DFT results

- Cu in Fm-3m, solute Mo on the (111) surface, unreconstructed, with the B step (close-packed, with a triangular microfacet), on the vicinal (332) surface with terraces 11.7 Å wide, one Mo per 7.6 Å of step, with Mo in place of a top-layer Cu atom in the terrace's middle: r2SCAN+rVV10 on rescaled PBEsol geometries (remark: relaxed with another moment than this method's; a lower electronic state may be missing) magnetic moment of Mo 1.9 μB